Within r2SCAN+rVV10 with HSE06 band edges, an O<sub>Te</sub> center in InGa<sub>2</sub>Te<sub>3</sub> (space group C2/m, No. 12) (Wyckoff position 4i (0.47, 0, 0.68), at the chemical potential limit that most favours the defect) (remark: further charges may be stable) is found to have a defect formation energy ΔH<sub>D</sub>,q (q = 0, E<sub>F</sub> = E<sub>V</sub>) of 1.38 eV, a defect formation energy ΔH<sub>D</sub>,q (q = -1, E<sub>F</sub> = E<sub>V</sub>) of 2.79 eV and a defect formation energy ΔH<sub>D</sub>,q (q = -2, E<sub>F</sub> = E<sub>V</sub>) of 4.17 eV. Within r2SCAN with HSE06 band edges, a Cr<sub>Cu</sub> center in CuAuGa<sub>2</sub>O<sub>4</sub> (space group P-6m2, No. 187) is found to have an emission FWHM at 300 K for hole capture in charge state 0 of 0.31 eV. A V<sub>O</sub> center in C<sub>15</sub>H<sub>13</sub>ClN<sub>2</sub>O<sub>2</sub>S (space group P-1, No. 2) (2i site at (0.34, 0.94, 0.33), in equilibrium with the host's decomposition products) was studied in r2SCAN+rVV10 with HSE06 band edges (remark: Its formation energy is below zero at every Fermi level, so either the crystal takes up this defect in bulk, or a competing phase that would limit it isn't listed), where its defect formation energy ΔH<sub>D</sub>,q (q = 0, E<sub>F</sub> = E<sub>V</sub>) equals -1.05 eV. the SrGaSbO (11-20) surface (space group P6<sub>3</sub>mc, No. 186) (SrGaSbO-terminated, with SrGaSbO beneath) was studied in DFT (r2SCAN), where its direction-averaged surface stress (tensile positive) equals -0.3 N/m. The H<sub>i</sub>–V<sub>S</sub> center in 2H-tungsten disulfide (space group P6<sub>3</sub>/mmc, No. 194) was studied in DFT (r2SCAN), where its (0/+1) level relative to the valence band maximum equals 0.12 eV and its (−1/0) level relative to the valence band maximum equals 0.73 eV. double perovskite Ca2CoReO6 was studied in r2SCAN+U, where its magnetic moment at the Co site equals 2.57 μB and its magnetic moment at the Re site equals -0.40 μB. Within DFT (r2SCAN), the MgZn<sub>2</sub>O<sub>3</sub> (010) surface (space group Cc, No. 9) (MgZnO<sub>2</sub>-terminated, with Zn<sub>2</sub>O<sub>2</sub> beneath) is found to have an outward shift δz of outer Mg atoms with respect to mid-slab of -0.12 angstrom, an outward shift δz of outer O atoms with respect to mid-slab of -0.01 angstrom and an outward shift δz of outer Zn atoms with respect to mid-slab of -0.25 angstrom. Within DFT (r2SCAN), the NdIrSi (110) surface (space group P2<sub>1</sub>3, No. 198) (NdIrSi-terminated, with Ir beneath) is found to have an electron work function of 3.9 eV. Within r2SCAN with HSE06 band edges, a Mn<sub>Si</sub> center in silicon oxide phosphate (Si<sub>5</sub>O(PO<sub>4</sub>)<sub>6</sub>) (space group R-3, No. 148) (crystallographic site 6c, frac. coords. [0, 0, 0.43]) (remark: further charges may be stable) is found to have a (−1/0) level relative to the valence band maximum of 2.63 eV, a (−1/0) level's depth below the conduction band minimum of 5.22 eV, a (−2/−1) level relative to the valence band maximum of 4.55 eV and a (−2/−1) level's depth below the conduction band minimum of 3.29 eV. The (041) surface of TaNiS5 (space group Cmcm) (ending in S over half a plane of Ni and S) was studied in r2SCAN+rVV10, where its E<sub>surf</sub> equals 0.4 J m-2. Ga migration by the vacancy mechanism in La2NiGa10 (space group I4/mmm) (path: the easiest that leads in all three directions) was studied in r2SCAN on a learned potential's paths, where its migration energy for three-dimensional diffusion equals 0.99 eV. A V<sub>Sn</sub> center in Bi<sub>12</sub>SnO<sub>20</sub> (space group I23, No. 197) (in the growth limit that most favours this defect) was studied in r2SCAN with HSE06 band edges, where its energy of defect formation with the Fermi level at the gap centre equals 1.27 eV. the LaAg(SeO<sub>4</sub>)<sub>2</sub> (001) surface (space group P-1, No. 2) (O-terminated, with O and O beneath, from the bulk band edges) was studied in hybrid DFT (HSE06), where its ionization energy equals 8.3 eV. Within DFT (r2SCAN), a V<sub>W</sub><sup>0</sup> center in TiW<sub>3</sub> (space group Fm-3m, No. 225) (W-rich chemical potential, lattice site 8c, frac. coords. [0.25, 0.25, 0.25]) is found to have an unrelaxed formation energy E<sub>f</sub> of 3.65 eV and a ΔM<sub>net</sub> of 0.0 μB. the VO<sub>3</sub> (001) surface (space group C2/m, No. 12) (terminated by 2 O, with 2 V beneath and, on the other side, O-terminated, with O beneath) was studied in r2SCAN+rVV10, where its γ<sub>avg</sub> equals 0.072 J m-2, its E<sub>cleav</sub> equals 9.0 meV Å⁻² and its mean tensile surface stress averaged over in-plane directions equals 0.1 N/m. Within r2SCAN+rVV10, SnGe<sub>7</sub>Te<sub>8</sub> (space group R3m, No. 160) is found to have a d<sub>NN</sub>(Ge–Te) of 2.81 angstrom and a d<sub>NN</sub>(Sn–Te) of 2.98 angstrom. Within DFT (r2SCAN), the NbReSi (110) surface (space group Ima2, No. 46) (Nb-terminated, with ReSi beneath) is found to have an electron work function of 3.9 eV. Within hybrid DFT (HSE06), an Al<sub>Sn</sub> center in Sn<sub>7</sub>GeO<sub>16</sub> (space group Immm, No. 71) (Wyckoff position 2a (0, 0, 0)) (remark: further charges may be stable) is found to have a (0/+1) level relative to the valence band maximum of 0.28 eV, a (0/+1) level's depth below the conduction band minimum of 2.55 eV, a (−1/0) level relative to the valence band maximum of 0.63 eV and a (−1/0) level's depth below the conduction band minimum of 2.21 eV. Within DFT (r2SCAN), a statistically disordered mixed crystal of Nb<sub>0.75</sub>Mn<sub>0.25</sub>NiP (space group Pnma, No. 62) is found to have a ΔH<sub>f</sub> of -0.8 eV/atom. the hexagonal plutonium trihydride (10-11) surface (space group P6<sub>3</sub>/mmc, No. 194) (H-terminated, with 2 H beneath) was studied in DFT (r2SCAN), where its E<sub>surf</sub> equals 1.1 J m-2. Within hybrid DFT (HSE06), N on O's site next to a vacancy of O in anatase TiO2 (space group I41/amd) (remark: N_O–v_O(+1) is lower with its parts further apart; a level of N_O–v_O may be missing) is found to have an association energy (energy cost of separating the pair) for n-type limit, E<sub>F</sub> = E<sub>c</sub> of 0.15 eV and an association energy (energy cost of separating the pair) for neutral pair from neutral constituents of 2.12 eV. Within r2SCAN with HSE06 band edges, a V<sub>N</sub> center in Zn<sub>2</sub>GeSiN<sub>4</sub> (space group P2<sub>1</sub>, No. 4) (Wyckoff position 2a (0.44, 0.87, 0.39)) (remark: further charges may be stable) is found to have a ZPL energy for hole capture by the 0 charge state of 2.82 eV, a relaxation energy E<sub>rel</sub> (hole capture, initial charge 0) of 0.59 eV, an average phonon energy ⟨ħω⟩ for hole trapping at a defect of charge 0 of 56 meV, a S (Huang–Rhys, lower bound) for h⁺ capture at q = 0 of 10.6, a classical hole capture barrier (q = 0) of 2.08 eV and an E<sub>em</sub> (radiative h⁺ capture, initial charge 0) of 2.22 eV. Within r2SCAN+rVV10 with HSE06 band edges, a V<sub>Mg</sub> center in B8 magnesium telluride (in the growth limit that most favours this defect) is found to have a defect formation energy ΔH<sub>D</sub>,q (q = +2, E<sub>F</sub> = E<sub>V</sub>) of 1.38 eV, a defect formation energy ΔH<sub>D</sub>,q (q = +1, E<sub>F</sub> = E<sub>V</sub>) of 2.01 eV, a defect formation energy ΔH<sub>D</sub>,q (q = 0, E<sub>F</sub> = E<sub>V</sub>) of 2.08 eV and a defect formation energy ΔH<sub>D</sub>,q (q = -2, E<sub>F</sub> = E<sub>V</sub>) of 2.23 eV. Within r2SCAN+rVV10 with HSE06 band edges, a Cl<sub>i</sub> center in beta-thorium tetrachloride (in the growth limit that most favours this defect) is found to have a defect formation energy ΔH<sub>D</sub>,q (q = +1, E<sub>F</sub> = E<sub>V</sub>) of 0.80 eV, a defect formation energy ΔH<sub>D</sub>,q (q = 0, E<sub>F</sub> = E<sub>V</sub>) of 2.01 eV and a defect formation energy ΔH<sub>D</sub>,q (q = -1, E<sub>F</sub> = E<sub>V</sub>) of 2.99 eV.